crystal & symmetry & system & theory & displacement d$_{max}$ of the most displaced host atom [Å] \\
\hline
triclinic CuN$_{3}$C$_{3}$H$_{4}$Cl & P$\bar{1}$ & neutral interstitial C, 24-atom cell & rVV10 & 1.392 \\
hexagonal Hf$_{2}$GaN & P6$_{3}$/mmc & neutral O at an interstitial site, 32-atom cell & r2SCAN & 0.389 \\
Ba4Bi2O & P21/m & neutral H interstitial, 28-atom cell & r2SCAN & 0.494 \\
rhombohedral KScTl$_{2}$I$_{6}$ & R3 & neutral Cu at an interstitial site, 30-atom cell & r2SCAN & 2.158 \\